| Crystal | Space group | Functional | Cell volume per atom [Å^3/atom] |
|---|---|---|---|
| trigonal Ca2TeF2 | P-3m1 | DFT-HSE06 | 21.1 |